Calculated properties

Calculations on an m-Hf0.5Zr0.5O2 (001) slab in vacuum (P21/c, 6 cation layers) (Hf and Zr in alternate planes, 2×1 cell, bare, doped with 1 Ta for Hf and 1 N for O per 53 Å² cell, dopants in the outermost cation layer at the face with the lower vacuum level before doping) with r²SCAN+rVV10 (remark: this method missed its lab check) yield a segregation energy relative to the film centre, negative if favourable of -0.638 eV per Ta.